Computed values

formula & case & theory & remark & E$_{seg}$ at the most stable site (reference: most stable site in bulk Ru, negative = bound) [eV] \\
\hline
N at the (10-13)[1-210] symmetric tilt grain boundary in hcp Ru & 1.5 solute atoms per nm² & r²SCAN & this method missed its lab check & -1.35 \\